When the reaction Ti(CH3)CpCl2* + H* → TiCpCl2* + CH4* on Al-terminated Al3Ti(110) is calculated with RPBE//rev-vdW-DF2 (remark: the barrier may be far too high, as the path may not begin at the reactant's lowest pose), the energy barrier measured from the isolated adsorbed reactants is 0.64 eV.
When the reaction RhCl(CO)2* + Zn* → Rh(CO)2* + ZnCl* on Rh(111) is calculated with rev-vdW-DF2 (remark: this method missed its lab check; close to its periodic image, so may depend on the cell's size; a lower path, on which other bonds change too, may exist), the energy barrier measured from the isolated adsorbed reactants is 0.50 eV.
When the surface reaction CCH2CH2CCCH2CHC(ads) + O(ads) → CCH2CH2CCCHCHC(ads) + OH(ads) on Ir(111) is calculated with RPBE//rev-vdW-DF2 (remark: a much lower path may exist), the energy barrier measured from the isolated adsorbed reactants is 1.45 eV.
We ran r2SCAN+rVV10//rev-vdW-DF2 on the reaction CCCHCHCCHO* + O* → CCCHCHCCO* + OH* on Mo(111) (remark: the same calculation in rev-vdW-DF2 missed its lab check) and found that its energy barrier measured from the isolated adsorbed reactants is 1.08 eV.
We ran optB88-vdW//rev-vdW-DF2 on the reaction Ru(cymene)(chd)* + O* → Ru(cyclo[C(C(CH3)2)CHCHC(CH3)CHCH])(chd)* + OH* on Ru(10-11) (chd: 1,3-cyclohexadiene, cymene: p-cymene) (remark: the same calculation in rev-vdW-DF2 missed its lab check) and found that its energy barrier measured from the isolated adsorbed reactants is 1.44 eV.
We ran optB88-vdW//rev-vdW-DF2 on the Si2H6(a) + Cl(a) → SiH3SiH2(a) + HCl(a) reaction on the Si-terminated (10-11) slab of hexagonal MoSi2 (remark: the same calculation in rev-vdW-DF2 missed its lab check) and found that its energy barrier measured from the isolated adsorbed reactants is 1.84 eV.
When the reaction cyclo[CH(O)CHCHCHCH]* + O* → cyclo[CCHCH(O)CHCH]* + OH* on W(110) is calculated with r2SCAN+rVV10//rev-vdW-DF2 (remark: the same calculation in rev-vdW-DF2 missed its lab check), the energy barrier measured from the isolated adsorbed reactants is 1.71 eV.
When the reaction Ti(N(CH3)2)* + H* → Ti* + HN(CH3)2* on Si-terminated C49-TiSi2(021) (axes a < c < b) is calculated with optB88-vdW//rev-vdW-DF2 (remark: the same calculation in rev-vdW-DF2 missed its lab check), the energy barrier measured from the isolated adsorbed reactants is 2.06 eV.